First-principles data

Task: estimate the r2SCAN + transition-state theory result for interstitial H in a non-crystalline In-Sn-Zn mixed oxide (In:Sn:Zn = 4:1:1 by moles of metal) (150-atom sample no. 5) (remark: a learned potential made the glass; not checked against measurements).
Answer: ratio of the proton's diffusivity to the deuteron's (at 100 °C) 2.7, ratio of the proton's diffusivity to the deuteron's (at 200 °C) 2.0, ratio of the proton's diffusivity to the deuteron's (at 300 °C) 1.7 and ratio of the proton's diffusivity to the deuteron's (at 400 °C) 1.6

Task: estimate the r2SCAN + transition-state theory result for H_i defect in amorphous In-Ga oxide, cation ratio In:Ga = 3:1 (180-atom sample no. 8) (remark: a learned potential made the glass; not checked against measurements).
Answer: ratio of the proton's diffusivity to the deuteron's (at 100 °C) 2.0, ratio of the proton's diffusivity to the deuteron's (at 200 °C) 1.8 and ratio of the proton's diffusivity to the deuteron's (at 300 °C) 1.7

Q: What does r2SCAN + transition-state theory give for H_i defect in amorphous In-Ti oxide, cation ratio In:Ti = 5:1 (155-atom sample no. 3) (remark: a learned potential made the glass; not checked against measurements)?
A: The ratio of the proton's diffusivity to the deuteron's (at 100 °C) is 3.5, the ratio of the proton's diffusivity to the deuteron's (at 200 °C) is 2.3, the ratio of the proton's diffusivity to the deuteron's (at 300 °C) is 1.8 and the ratio of the proton's diffusivity to the deuteron's (at 400 °C) is 1.6.

Task: estimate the r2SCAN + transition-state theory result for interstitial H in amorphous InGaZnO4 of low density (5.53 g/cm³) (168-atom sample no. 8) (remark: a learned potential made the glass; not checked against measurements).
Answer: ratio of the proton's diffusivity to the deuteron's (at 100 °C) 3.0

Q: What does r2SCAN + transition-state theory give for H_i defect in amorphous In-Ga oxide, cation ratio In:Ga = 1:2 (180-atom sample no. 1) (remark: a learned potential made the glass; not checked against measurements)?
A: The ratio of the proton's diffusivity to the deuteron's (at 100 °C) is 1.7, the ratio of the proton's diffusivity to the deuteron's (at 200 °C) is 1.5, the ratio of the proton's diffusivity to the deuteron's (at 300 °C) is 1.4 and the ratio of the proton's diffusivity to the deuteron's (at 400 °C) is 1.4.

Q: What does r2SCAN + transition-state theory give for interstitial H in amorphous Ga2O3 (180-atom sample no. 4) (remark: a learned potential made the glass; not checked against measurements)?
A: The ratio of the proton's diffusivity to the deuteron's (at 100 °C) is 1.6, the ratio of the proton's diffusivity to the deuteron's (at 200 °C) is 1.4, the ratio of the proton's diffusivity to the deuteron's (at 300 °C) is 1.4 and the ratio of the proton's diffusivity to the deuteron's (at 400 °C) is 1.4.